orthorhombic Ge2Si2C (No. 44), pressurized to 4 GPa
functional: r²SCAN
volume per atom: 16.4 Å³/atom

Sn2As2Se (R-3m)
functional: r2SCAN+D3(BJ)
volume per atom: 23.4 Å³/atom